Calculated properties

Task: estimate the rev-vdW-DF2 result for the reaction SiH3CH3* → CH3* + SiH3* on Ni/Si-terminated NiSi(111) precovered with 2.6 Si per nm² (1.16 nm² cell).
Answer: C-Si distance in the transition state (breaking bond) 2.29 Å, magnitude of the transition state's imaginary frequency (rigid slab) 236 cm-1, net Bader charge on the adsorbate in the transition state -0.31 e and zero-point correction to the forward barrier -0.05 eV